{"formula": "ZrCu2In (110) surface", "sg": "Fm-3m", "case": "4.5 Å thin film", "xc": "vdW-DF-cx", "electron work function [eV]": 3.94}
{"formula": "TiPd2Sn (100) surface", "sg": "I4/mmm", "case": "6.4 Å thin film", "xc": "r²SCAN", "electron work function [eV]": 4.43}
{"formula": "MgZrNi2", "case": "(010) surface slab, thickness t ≈ 10 Å (ordered-cell indices), Cd substitution at the outermost Mg sites", "xc": "DFT-LDA", "electron work function [eV]": 4.17}
{"formula": "VNi5 (110) surface", "sg": "C2/m", "case": "12.5 Å thin film", "xc": "GGA-PBEsol", "electron work function [eV]": 4.92}
{"formula": "Sr2Pt2InSn3 (010) surface", "sg": "Cm", "case": "11.1 Å thin film", "xc": "r²SCAN", "electron work function [eV]": 3.86}
{"formula": "Y3PtZn3Si2", "sg": "P-62m", "case": "(10-10) surface, 11.7 Å film", "xc": "DFT-LDA", "electron work function [eV]": 3.26}
{"formula": "Mg2Si (100) surface", "sg": "P4/nmm", "case": "10.3 Å thin film", "xc": "GGA-PBEsol", "electron work function [eV]": 3.82}
{"formula": "ScHfTi2Sb2", "sg": "I4mm", "case": "(100) surface, 9.9 Å film", "xc": "GGA-PBEsol", "electron work function [eV]": 3.82}